First-principles data

With r2SCAN on HSE06 geometries, we obtain for a complex of a N-on-O substitution and a H interstitial defect in hafnium dioxide (Pca2₁, orthorhombic) (charge +1, spin 1/2, on the O site with 3 Hf at a mean 2.10 Å, about C1 symmetry, nucleus: Hf with 6 O at 2.03 to 2.25 Å and 1 N at 2.22 Å, 2.22 Å from the atom with the most spin) (remark: this charge is never the stable one; the electron may be partly the host's own) a Voronoi spin population of the atom of -0.006 electrons. With r2SCAN on HSE06 geometries, we obtain for Mn on Si's site in 3C-SiC (F-43m) (3C polytype, charge -1, spin 2, about Cs symmetry, nucleus: Si with 4 C at 1.86 to 1.90 Å, 3.07 Å from the atom with the most spin, mean of 4 alike, the higher in isotropic coupling's size of 2 such) a Voronoi spin population of the atom of 0.018 electrons. Calculations on a complex of an Au substitutional and a Ga substitutional in c-silicon (charge 0, spin 1, about C3v symmetry, nucleus: Si with 4 Si at 2.34 to 2.36 Å, 3.91 Å from the atom with the most spin, mean of 6 alike) with PBEsol on HSE06 geometries (remark: the ground state is unsure) yield a Voronoi spin population of the atom of 0.037 electrons. Calculations on a complex of a Nb-on-Zr substitution and the O self-interstitial in baddeleyite (zirconium oxide) (charge -2, spin 1/2, about C1 symmetry, nucleus: Zr with 8 O at 2.08 to 2.52 Å, 3.39 Å from the atom with the most spin) with r2SCAN on HSE06 geometries yield a Voronoi spin population of the atom of 0.006 electrons.